Computed values

r2SCAN+rVV10 shifted to the HSE06 gap gives NaTlTcCl$_6$ (P$\bar{3}$1c, no. 163) an ordinary index n$_o$ at 589 nm (E ⊥ c) of 2.12 and an index of refraction for c-polarized light (589 nm) of 2.16.
r2SCAN shifted to the HSE06 gap predicts that CdZnS$_2$ (Cm, no. 8) has a refractive index n$_b$ at 589 nm of 2.42, a n(589 nm) for E ⊥ bc of 2.42 and an index of refraction for c-polarized light (589 nm) of 2.44.
r2SCAN+U shifted to the HSE06 gap predicts that Mn$_2$ZrWO$_8$ (Cmmm, no. 65) has a n$_a$(589 nm) of 2.38, a refractive index n$_b$ at 589 nm of 2.17 and an index of refraction for c-polarized light (589 nm) of 2.51.
r2SCAN shifted to the HSE06 gap predicts that AgAsF6 (R-3) has an ordinary index n$_o$ at 589 nm (E ⊥ c) of 1.49 and an index of refraction for c-polarized light (589 nm) of 1.50.